Computed values

crystal & space group & case & method & remark & result \\
\hline
ZnMgPtSb & F4̄3m & - & r²SCAN+SOC & - & average volume per atom 18.1 A^3/atom \\
NbV₂ & Fd3̄m & - & r²SCAN+D3(BJ)-ATM & - & N(E) within ~0.4 eV of EF 1.284 states/eV per atom \\
HfPt3S8 & P-3m1 & +3% biaxial strain in the (0001) plane, other dimensions held & MACE-MPA-0+D3(BJ) (machine-learned potential) & without LO-TO splitting & ω_max(Γ) 321 1/cm \\
Ca₃SbBr₂Cl & P4/mmm & - & DFT-r2SCAN & - & formation energy from the elements -2.07 eV per atom \\